When AgGaAsCl (I2$_1$2$_1$2$_1$) is calculated with hybrid DFT (HSE06), the computed smallest direct gap is 1.592 eV.
As measured, SiC (6H, P63mc) has a hole mass of 1 m_e (p-type, Hall measurements). When 6H-silicon carbide (+0.5% uniaxial strain parallel to [11$\bar{2}$0]) is calculated with DFT (PBE), the hole mass (harmonic mean over directions) is 0.619 m_e, the energy relative to the unstrained cell is 0.368 meV/atom and the uniaxial stress, positive in tension is 2.280 GPa.
We ran DFT (PBEsol) on Sr2ZrHfO6 (I4/m) and found that its volume is 13.6 Å³ per atom.
When Ge$_2$BiSb$_3$Te$_8$ (R3m) ((0001) plane strained biaxially by +1.5%) is calculated with rev-vdW-DF2, the lattice constant a is 4.365 Å, the lattice constant c is 81.32 Å, the density is 6.461 g/cm³, the mean distance to the nearest neighbour is 3.023 Å, the shortest distance from Te to its first shell of neighbours is 2.878 Å and the longest distance from Te to its first shell of neighbours is 3.281 Å.
We ran DFT (PBE) on Hf$_3$Zr$_2$TiN$_6$ (C2/m) (+3.6% [001] uniaxial strain, lateral dimensions fixed) and found that its density of states within about 0.4 eV of the Fermi level is 0.332 states/eV per atom.
We ran DFT (PBEsol) on ZnSn3 (P63/mmc) and found that its volume is 23.8 Å³ per atom.
When GaAlNAs (Pmm2) is calculated with PET-MAD-S 1.6 (machine-learned potential), the elastic Debye temperature is 461.2 K.
When InSbSe2Te (R3m) (-1% biaxial strain in the (0001) plane) is calculated with LDA (VWN) (remark: doubtful: the gap is so narrow that the bands may be crossed or inverted), the computed band gap is 0.06 eV.
We ran DFT (PBEsol) on Li$_3$Fe$_3$TeO$_8$ (R$\bar{3}$m) (-0.8% uniaxial strain parallel to [0001]) and found that its volume is 10.2 Å³ per atom.
When iron(III) sulfide (R$\bar{3}$c) (+1.5% uniaxial strain parallel to [0001]) is calculated with PET-MAD-S 1.6 (machine-learned potential), the energy relative to the unstrained cell is 0.957 meV/atom and the uniaxial stress, positive in tension is 1.459 GPa.
In the lab, Zn3P2 (P42/nmc) shows a formation enthalpy of -165.3 kJ/mol (298 K). When zinc phosphide (Pn$\bar{3}$m) is calculated with optB88-vdW (remark: doubtful: it includes the strain energy of another functional's geometry), the formation energy is 0.00 eV per atom.
We ran GW (G0W0@PBE) on HfZrTiO$_6$ (P3m1) and found that its computed smallest direct gap is 3.439 eV.